HSE06 predicts that the (100) surface plane of orthorhombic Mg2CdS2Se (Cmc2_1, orthorhombic) (12.3 Å film) has a calculated minimum vertical band gap of 3.556 eV. r2SCAN+rVV10 gives a sheet of rhombohedral Ti2Te2P (R-3m, rhombohedral) (3 layers) a work function Φ of 5.07 eV. r2SCAN+D3(BJ) gives a sheet of rhombohedral ZnPS3 (R-3, rhombohedral) (2 layers) a cleavage energy of 0.32 J/m2. HSE06 gives a (101) film of CuGa2Te4 (about 10 Å thick (on the ordered crystal's own axes), with Se for the outermost Te) an average DOS within approximately ±0.2 eV of the Fermi level of 0.419 states/eV per atom. WC gives Hf on the Nb site in double perovskite Sr2CoNbO6 (Fm-3m, cubic) (1 in 4) a calculated energy of the lowest unoccupied state relative to the highest occupied state of 0.000 eV. HSE06 predicts that Cd on the Ga site in tetragonal SrCuGa2Al (I-4m2, tetragonal) (1 in 10) has an energy of substitution of 0.62 eV. HSE06 gives the (010) surface plane of monoclinic CuAlSeTe (Cc, monoclinic) (8.2 Å film) a calculated minimum vertical band gap of 2.496 eV. PBEsol predicts that V6Cr3MoAl2 (I4mm) has an average DOS within approximately ±0.4 eV of the Fermi level of 0.885 states/eV per atom, a Voigt–Reuss–Hill shear modulus of 72.30 GPa, a VRH Young's modulus of 193.2 GPa, a maximum phonon frequency at Γ (simulation cell) of 376.1 cm⁻¹, a ΔH_mix relative to V3Cr2Al (P4/mmm) and V3Mo2Al (P4/mmm) of 13.13 meV per atom and a Poisson's ratio (Hill) of 0.336. HSE06 predicts that orthorhombic BiGa2AlN4 (Ama2, orthorhombic) has a strong optical absorption onset E_onset at 10 μm⁻¹ of 2.351 eV, a R at 589 nm of 26.26 %, a n(589 nm) of 3.098, a k at 589 nm of 0.108, a n(193 nm) of 2.799 and a k at 193 nm of 1.540. HSE06 gives the (10-10) surface plane of trigonal Rb2NaRhBr6 (P-3m1, trigonal) (12.7 Å film) a calculated minimum vertical band gap of 3.236 eV. PBEsol gives a neutral vacancy on the O sublattice (site 2 of 2) in tetragonal ScGe2TaO8 (I-4, tetragonal) (24-atom cell, from the pure elements) a defect formation enthalpy ΔH_f of 3.70 eV. PBEsol predicts that the (010) surface plane of orthorhombic Pd3CuGa2 (Ibam, orthorhombic) (6.6 Å film) has an average DOS within approximately ±0.2 eV of the Fermi level of 0.357 states/eV per atom. HSE06 gives Ni on the vanadium site in α-Sr2VO4 (I4/mmm, tetragonal) (1 in 5) an average DOS within approximately ±0.4 eV of the Fermi level of 0.035 states/eV per atom, a spin polarization around the Fermi energy of 99.99 %, a cell spin magnetic moment of 4 μ_B and a highest spin magnetic moment among all atomic sites of 1.708 μ_B. HSE06 gives the (110) surface of Rb3TaSe2Po2 (Fmm2) (12.7 Å film) a surface energy γ of 0.15 J/m2. rev-vdW-DF2 predicts that Sb on the Sn site (site 1 of 3) in orthorhombic La2Pd3ZnSn4 (C222, orthorhombic) (1 in 12) (remark: doubtful: it includes the strain energy of another functional's geometry) has an energy of substitution of 0.06 eV. MACE-MPA-0+D3(BJ) (machine-learned potential) gives orthorhombic BaMgS2 (Pnma, orthorhombic) a formation energy of -1.87 eV/atom. r2SCAN+D3(BJ) predicts that Ta on the Zr site in tetragonal ordered BaZr0.5Ti0.5O3 (P4mm, tetragonal) (1 in 4) has an energy of substitution of 1.89 eV. PET-OMat-S+D3(BJ) (machine-learned potential) gives Sb on the Sn site in rhombohedral ZnIn2SnO6 (R3, rhombohedral) (1 in 7) an energy of substitution of 0.54 eV. PBEsol gives Ta substituting for Hf in HfTi3Al2 (P-3m1) (1 in 6) an energy of substitution of 0.15 eV. PBEsol gives the (11-20) surface plane of rhombohedral ordered In0.5Ga1.5NAs (R3m, rhombohedral) (9.1 Å film) a mean distance to the closest neighbouring atom of 2.157 Å, an extent of the slab's atomic coordinates along the surface normal of 9.085 Å and a shortest interatomic distance d_min of 1.863 Å. MACE-MPA-0 (machine-learned potential) gives tetragonal SrFeRhP2 (I-4m2, tetragonal) a Voigt–Reuss–Hill shear modulus of 35.06 GPa, a VRH Young's modulus of 92.22 GPa, an elastic stiffness constant C11 of 179.1 GPa, an elastic stiffness constant C12 of 48.99 GPa, an elastic stiffness constant C13 of 58.08 GPa and an elastic stiffness constant C33 of 93.12 GPa. r2SCAN gives Cu on the Mg site in rhombohedral Mg2AuZn3 (R-3m, rhombohedral) (1 in 8) (remark: doubtful) an energy of substitution of 0.73 eV. r2SCAN predicts that monoclinic Sc3Rh7P4 (C2/m, monoclinic) has a unit cell dimension a of 14.49 Å, a unit-cell edge length b of 3.843 Å and a length of lattice vector c of 8.852 Å. HLE17 predicts that a neutral H interstitial in WMo3S6Te2 (Pm) (24-atom cell) has a calculated width of the largest electronic gap close to E_F of 0.683 eV and a calculated energy of the lowest unoccupied state relative to the highest occupied state of 0.000 eV. r2SCAN predicts that the (110) surface plane of tetragonal HfZr2NbN4 (P4/mmm, tetragonal) (6.7 Å film) has a work function Φ of 2.20 eV. r2SCAN gives the (110) surface plane of tetragonal ordered Sr0.5Ca0.5Ag (P4/mmm, tetragonal) (8.0 Å film) a work function Φ of 2.72 eV. PBEsol predicts that neutral interstitial Ag in tetragonal Mg5RhAg (P4/mmm, tetragonal) (28-atom cell, from the pure elements) has a defect formation enthalpy ΔH_f of -0.82 eV. PBEsol predicts that Ni on the Pd site (next to 2 Mg and 10 Pd) in rhombohedral MgPd5 (R32, rhombohedral) (1 in 20) has an energy of substitution of 0.45 eV. PBEsol predicts that Fe4PdNi7 (P-1) has a net magnetic moment μ of 1.29 μB per atom. PBEsol predicts that a neutral Sn vacancy in MnFe2Sn (R-3m) (32-atom cell) (remark: doubtful) has an average DOS within approximately ±0.4 eV of the Fermi level of 1.032 states/eV per atom, a spin polarization around the Fermi energy of -6.27 %, a cell spin magnetic moment of 15.08 μ_B and a highest spin magnetic moment among all atomic sites of 3.148 μ_B. r2SCAN gives a (001) film of Ir2Rh (about 11 Å thick, with Au for the outermost Rh) a work function Φ of 5.54 eV. PBEsol+SOC gives the (100) surface of SrAuCuGe2 (I-4m2) (10.9 Å film) a work function Φ of 3.95 eV.